HSE06 gives Ba6InGaO10 (space group No. 121) (remark: doubtful: the cell and its end members may not have kept one structure) a ΔE_mix vs. I4/mcm Ba3GaO5 and I4/mcm Ba3InO5 of 7.294 meV atom⁻¹.